Benchmark for Ce4As3 (I-43d)

Density. Calculations give 6.89 g/cm³ with r2SCAN and 7 g/cm³ with r²SCAN+rVV10. In the lab it is 7.028 g/cm³ (anti-Th3P4 type, X-ray diffraction).